Formula & Symmetry & System & Method & Remark & Result \\
\hline
ZnIn5Te8 & C2 & neutral Te vacancy (site 2 of 4), 28-atom cell & DFT (r2SCAN) & - & avg. 1NN radial relaxation around the defect (+ outward, − inward) -0.602 angstrom; displacement d$_{max}$ of the most displaced host atom 1.160 angstrom \\
W$_3$Ta$_3$C$_2$N$_4$ & P3m1, No. 156 & vanadium at the W position (site 2 of 3), doped with 8.33% vanadium & DFT (PBEsol) & - & density of states within about 0.4 eV of the Fermi energy 0.160 states/eV per atom \\
Au$_8$SiGeO$_8$ & P$\bar{4}$, No. 81 & - & DFT (r2SCAN) & - & hole effective mass m$_h$* harmonically averaged over directions 1.413 m0; G$_H$ 12.48 GPa; E$_{Hill}$ 35.74 GPa; mixing energy relative to Au$_4$SiO$_4$ and Au$_4$GeO$_4$ in the P42/n structure -0.221 meV per atom; polycrystalline Poisson's ratio ν (Hill average) 0.432; longitudinal sound speed in the polycrystalline material 3.088 km/s \\
iron disilicide (FeSi$_2$) & - & film, in (110) orientation,, ≈8 Å thick, Fe → Cr substitution at the outermost Fe sites & DFT (r2SCAN) & - & theoretical E$_g$ 0.00 eV \\
MoCu$_2$Br$_6$ & - & Cl at the Br position in a sheet, 1 in every 24 substituted & HISS & - & theoretical HOMO-LUMO gap 1.273 eV; M$_{tot}$ per cell 8 μ_B; largest single-site spin moment (m$_{max}$) 1.685 μ_B \\
manganese disulphide (MnS$_2$) & P6$_3$mc, No. 186 & ultrathin sheet, N = 4 layers & r2SCAN+rVV10 & - & magnetic moment 1.00 μB/atom \\
NiIr$_4$Y$_5$ & P4/mmm, No. 123 & - & HISS & - & density of states within about 0.2 eV of the Fermi energy 0.236 states/eV per atom \\
AuInBi & P63mc & (11-20) surface, 9.0 Å film & rev-vdW-DF2 & doubtful: it includes the strain energy of another functional's geometry & surface energy γ 0.45 J/m2 \\
Pt7Ni & Fm-3m & Ag substituting for Ni, 1 in 4 & DFT (r2SCAN) & - & energy of substitution 0.02 eV \\
ReWTe$_4$ & P$\bar{1}$, No. 2 & - & HSE06+D3(BJ) & doubtful: it includes the strain energy of another functional's geometry & formation enthalpy -0.09 eV atom⁻¹ \\
(100)-oriented BiAgF$_4$ surface & I4$_1$md, No. 109 & 11.5-Å-thick slab & DFT (r2SCAN) & - & theoretical lowest direct band-gap energy E$_{dir}$ 2.442 eV \\
Ti3RuPd4 & P4/mmm & neutral O interstitial, 32-atom cell & DFT (PBEsol) & - & density of states within about 0.4 eV of the Fermi energy 0.572 states/eV per atom \\
(100)-oriented Co$_4$ScSb$_2$ surface & P4$_2$/mnm, No. 136 & 7.3-Å-thick slab & DFT (PBEsol) & - & density of states within about 0.2 eV of the Fermi energy 1.148 states/eV per atom; spin polarization ratio near the Fermi energy -56.25 %; largest single-site spin moment (m$_{max}$) 1.724 μ_B \\
Sn$_2$In$_6$Au$_7$ & R3, No. 146 & Ga at the In position (11-fold site), 1 in every 12 substituted & r2SCAN+SOC & doubtful: it includes the strain energy of another functional's geometry & energy of substitution -0.04 eV \\
V$_2$CoS$_4$ & C2/m, No. 12 & - & hybrid DFT (HSE06) & - & theoretical E$_g$ 0.00 eV \\
BaAg2SiS2Te2 & C2 & (100) surface, 10.7 Å film & PET-OMat-S (machine-learned potential) & - & surface energy γ 0.13 J/m2 \\
wolframite nickel tungsten oxide & - & Bi at the Ni position, 1 in every 4 substituted & optPBE-vdW & not the ground state & M$_{tot}$ per cell 5 μ_B; largest single-site spin moment (m$_{max}$) 1.441 μ_B \\
(100)-oriented Sn$_2$AgLa$_2$ surface & P4/mbm, No. 127 & 15.2-Å-thick slab & r2SCAN+SOC & doubtful: it includes the strain energy of another functional's geometry & surface energy γ 0.94 J/m2 \\
beta-mercury(II) sulfide & - & Ni at the Hg position, 1 in every 16 substituted & DFT (r2SCAN) & doubtful: the run may have ended in a false, metastable or unconverged electronic or spin state & energy of substitution 0.19 eV \\
RhGa3 & P42/mnm & (100) surface, 6.5 Å film & DFT (r2SCAN) & - & work function Φ 4.41 eV \\
(100)-oriented BiIn$_2$Ti$_5$ surface & I4/mmm, No. 139 & 8.4-Å-thick slab & DFT (r2SCAN) & - & work function Φ 4.08 eV \\
Ag$_2$BeGeS$_4$ & I$\bar{4}$, No. 82 & In at the Ge position, 1 in every 4 substituted & DFT (PBEsol) & - & energy of substitution 0.36 eV \\
V5CoPt4 & P4/mmm & - & SevenNet-0 (machine-learned potential) & - & bulk elastic modulus 256 GPa \\
(10$\bar{1}$0)-oriented Al$_3$Ga$_2$PdMg$_3$ surface & P$\bar{6}$2m, No. 189 & 17.8-Å-thick slab & r2SCAN+rVV10 & - & density of states within about 0.2 eV of the Fermi energy 0.350 states/eV per atom \\